With r2SCAN+rVV10, we obtain for the (11-20) surface of Ir3Pt [R-3m] (8.2 Å film) (remark: doubtful: it includes the strain energy of another functional's geometry) an E_surf of 3.3 J/m2.